DFT results

Compound; Space group; Case; Functional; Result
C; Fd-3m, cubic; magnesium-beryllium pair (Mg_C–Be_C), charge -1, spin 1/2, about Cs symmetry, nucleus: C with 4 C at 1.53 to 1.55 Å, 2.38 Å from the atom with the most spin, mean of 2 alike; PBEsol on HSE06 geometries; "carbon-13 contact hyperfine coupling 21.8 MHz; axial component b of the carbon-13 hyperfine tensor (A∥ = a + 2b) 4.00 MHz; spin-up minus spin-down electron count in the atom's Voronoi cell 0.030 electrons"
4H-SiC; -; silicon-carbon pair (Si_C–C_Si), 4H polytype, charge +1, spin 1/2, on the hexagonal site of C and the quasi-cubic site of Si, about Cs symmetry, nucleus: C with 1 C at 1.65 Å and 3 Si at 1.90 to 1.96 Å, 2.71 Å from the atom with the most spin, mean of 2 alike; DFT-HSE06; "carbon-13 contact hyperfine coupling 3.92 MHz; axial component b of the carbon-13 hyperfine tensor (A∥ = a + 2b) 1.36 MHz; spin-up minus spin-down electron count in the atom's Voronoi cell 0.011 electrons; atomic s spin population ρs (PAW sphere) 0.001 electrons; local p-channel spin population (PAW-sphere projection) 0.006 electrons"